When Ca2RhAgN in P4/mmm is calculated with DFT (r2SCAN), the electronic density of states near the Fermi level (within about 0.4 eV) is 0.359 states/eV per atom.
We ran DFT (r2SCAN) on Zn at the Sn position (next to 4 Ag, 2 Cu and 8 Ni) in Ni8AgCu3Sn4 in P4/mmm (substitution level 1/8) and found that its cell length a is 3.908 Å, its lattice parameter c is 13.71 Å, its mean dopant-site bond length (CN = 14) is 2.779 Å and its ΔV_atom/V_atom is -1.560 %.
When ZrTeS4 in P2/m is calculated with rVV10, the B_0 is 36 GPa.
When a thin (100)-oriented layer of CoZnSn (film thickness ~10 Å, plane indexed on the ordered lattice, Fe replacing the outermost Co atoms) is calculated with DFT (LDA), the electron work function is 4.43 eV.
We ran EV93 on a neutral La vacancy defect (next to 4 S, 1 Se and 4 Te) in a sheet of La2SeSTe4 (32-atom supercell) and found that its electronic density of states near the Fermi level (within about 0.4 eV) is 0.366 states/eV per atom.
When TlInSe (100) in C2/m (thickness t = 21.6 Å) is calculated with DFT (LDA), the electron work function is 3.52 eV.
We ran DFT-PBEsol on Ga at the In position (next to 8 In and 4 Sn) in In3Sn4 in I4/mmm (substitution level 1/15) and found that its electronic density of states near the Fermi level (within about 0.4 eV) is 0.496 states/eV per atom.
When a neutral Ir vacancy defect (5-fold site) in La2Ir3NiP4 in P-4m2 (40-atom supercell) is calculated with DFT (r2SCAN), the average outward movement of the atoms coordinating the defect site is 0.114 Å and the largest displacement of a host atom is 0.411 Å.
We ran vdW-DF-C09 on Rb2PdF3Br (110) in Amm2 (thickness t = 9.0 Å) (remark: doubtful: the cells may differ in a second way, such as a distortion that only some of them made, so their differences needn't come from the stated change) and found that its ionization potential is 4.64 eV.
We ran r2SCAN-L on Cu2CdSiS3Se (010) in Cm (thickness t = 15.5 Å) and found that its ionization potential is 5.53 eV.
We ran PBEsol+D3(BJ) on K2HgSiTe4 in I-42m and found that its calculated largest eigenvalue gap in the neighborhood of the Fermi level is 0.818 eV and its calculated ε(lowest unoccupied) − ε(highest occupied) is 0.818 eV.
When a freestanding sheet of NbMo4SSe9 in Cm (2 layers thick) is calculated with DFT (LDA) (remark: doubtful), the electron work function is 5.76 eV.
When Cs2RuF2I2Br2 in Fmmm is calculated with mBEEF, the magnetic moment per atom is 0.22 Bohr magnetons per atom.
We ran DFT-PBEsol on β-RbCrCl3 (100) in C2/m (thickness t = 18.0 Å) (remark: not the ground state) and found that its maximum local spin moment is 3.481 μ_B.
We ran DFT (LDA) on InGa5Sb3As3 in Pmm2 and found that its calculated E_g is 0.00 eV.
When Pb4SeS2 in C2/m is calculated with DFT (LDA) (remark: doubtful: it includes the strain energy of another functional's geometry), the energy of mixing ΔE_mix (reference states: Pb4S3 and Pb4Se3, both in space group R-3m) is 1.784 meV/atom.